We ran r2SCAN, with independent particles on Cd$_{17}$Tl$_2$ (No. 166) and found that its film's extinction coefficient k at 248 nm is 2.07 and its film's refractive index n at 248 nm is 0.29.
We ran r2SCAN, with independent particles on YRhIn5 (P4/mmm) and found that its film's extinction coefficient k at 248 nm is 2.42 and its film's refractive index n at 248 nm is 1.33.
When spinel Ni$_2$GeO$_4$ is calculated with r2SCAN+U with the gap of HSE06, with independent particles, the film's extinction coefficient k at 248 nm is 0.10 and the film's refractive index n at 248 nm is 2.53.
When GdWO$_4$Br (No. 2) is calculated with r2SCAN+U with the gap of HSE06, with independent particles, the film's extinction coefficient k at 248 nm is 0.14 and the film's refractive index n at 248 nm is 2.38.
We ran r2SCAN with the gap of HSE06, with independent particles on ordered Mg$_{0.25}$Cd$_{0.5}$Zn$_{0.25}$Te (No. 121) and found that its film's extinction coefficient k at 248 nm is 1.94 and its film's refractive index n at 248 nm is 3.18.
We ran r2SCAN, with independent particles on lautite (CuAsS) (Pnma) and found that its film's extinction coefficient k at 248 nm is 1.08 and its film's refractive index n at 248 nm is 2.10.
We ran r2SCAN+U with the gap of HSE06, with independent particles on CoTe$_6$O$_{13}$ (No. 148) and found that its film's extinction coefficient k at 248 nm is 0.80 and its film's refractive index n at 248 nm is 3.01.
When Fe$_{15}$O$_{16}$ (No. 1) is calculated with r2SCAN+U with the gap of HSE06, with independent particles, the film's extinction coefficient k at 248 nm is 0.68 and the film's refractive index n at 248 nm is 2.51.
When CoPt$_2$ (No. 141) is calculated with r2SCAN, with independent particles, the film's extinction coefficient k at 248 nm is 2.24 and the film's refractive index n at 248 nm is 1.29.
We ran r2SCAN+U with the gap of HSE06, with independent particles on Mg2V3O8 (C2/m) and found that its film's extinction coefficient k at 248 nm is 0.80 and its film's refractive index n at 248 nm is 2.69.
When Er$_7$Ni$_2$Te$_2$ (No. 44) is calculated with r2SCAN+rVV10, with independent particles, the film's extinction coefficient k at 248 nm is 1.89 and the film's refractive index n at 248 nm is 2.11.
When RbBa$_2$IrO$_6$ (No. 14) is calculated with r2SCAN, with independent particles, the film's extinction coefficient k at 248 nm is 0.02 and the film's refractive index n at 248 nm is 1.98.
When Mn$_3$Ir$_5$ (No. 65) is calculated with r2SCAN, with independent particles, the film's extinction coefficient k at 248 nm is 2.92 and the film's refractive index n at 248 nm is 1.30.
We ran r2SCAN with the gap of HSE06, with independent particles on Sr$_3$NiIrO$_6$ (No. 167) and found that its film's extinction coefficient k at 248 nm is 0.26 and its film's refractive index n at 248 nm is 2.43.
We ran r2SCAN with the gap of HSE06, with independent particles on MnVO$_4$ (No. 74) and found that its film's extinction coefficient k at 248 nm is 0.97 and its film's refractive index n at 248 nm is 2.83.
We ran r2SCAN+rVV10, with independent particles on gray As (R-3m) and found that its film's extinction coefficient k at 248 nm is 2.94 and its film's refractive index n at 248 nm is 1.55.
We ran r2SCAN, with independent particles on AgHg$_{12}$ (No. 204) and found that its film's extinction coefficient k at 248 nm is 1.84 and its film's refractive index n at 248 nm is 0.64.
We ran r2SCAN with the gap of HSE06, with independent particles on CuMgVO4 (Cmcm) and found that its film's extinction coefficient k at 248 nm is 0.96 and its film's refractive index n at 248 nm is 2.21.
When bcc Bi is calculated with r2SCAN, with independent particles, the film's extinction coefficient k at 248 nm is 2.32 and the film's refractive index n at 248 nm is 0.46.
When SrPd$_2$Bi$_2$ (No. 11) is calculated with r2SCAN, with independent particles, the film's extinction coefficient k at 248 nm is 1.98 and the film's refractive index n at 248 nm is 1.72.
When Sr3PuO6 (R-3) is calculated with r2SCAN with the gap of HSE06, with independent particles, the film's extinction coefficient k at 248 nm is 0.35 and the film's refractive index n at 248 nm is 2.18.
When AlZr$_4$Se$_8$ (No. 216) is calculated with r2SCAN, with independent particles, the film's extinction coefficient k at 248 nm is 1.61 and the film's refractive index n at 248 nm is 3.13.
We ran r2SCAN, with independent particles on LiPb3O6 (R3) and found that its film's extinction coefficient k at 248 nm is 0.96 and its film's refractive index n at 248 nm is 1.97.
We ran r2SCAN with the gap of HSE06, with independent particles on LiRuO$_2$ (No. 12) and found that its film's extinction coefficient k at 248 nm is 0.34 and its film's refractive index n at 248 nm is 2.13.
We ran r2SCAN, with independent particles on Hg$_8$Pb$_3$ (No. 2) and found that its film's extinction coefficient k at 248 nm is 2.09 and its film's refractive index n at 248 nm is 0.61.
We ran r2SCAN, with independent particles on NaNi4H7 (I4/mmm) and found that its film's extinction coefficient k at 248 nm is 0.62 and its film's refractive index n at 248 nm is 1.71.
We ran r2SCAN, with independent particles on Mn$_2$Ru$_4$GaGe (No. 166) and found that its film's extinction coefficient k at 248 nm is 2.64 and its film's refractive index n at 248 nm is 1.52.
We ran r2SCAN+U with the gap of HSE06, with independent particles on Cu$_6$Mn$_9$O$_{20}$ (No. 8) and found that its film's extinction coefficient k at 248 nm is 1.22 and its film's refractive index n at 248 nm is 2.06.
We ran r2SCAN with the gap of HSE06, with independent particles on CaC$_2$-III (No. 12) and found that its film's extinction coefficient k at 248 nm is 0.30 and its film's refractive index n at 248 nm is 2.46.
We ran r2SCAN+rVV10, with independent particles on SrHg$_2$In$_2$ (No. 139) and found that its film's extinction coefficient k at 248 nm is 2.35 and its film's refractive index n at 248 nm is 0.71.
When SrPd$_3$Ga$_2$ (No. 191) is calculated with r2SCAN, with independent particles, the film's extinction coefficient k at 248 nm is 1.62 and the film's refractive index n at 248 nm is 1.64.
We ran r2SCAN+rVV10, with independent particles on TaOsTe$_4$ (No. 31) and found that its film's extinction coefficient k at 248 nm is 2.41 and its film's refractive index n at 248 nm is 2.45.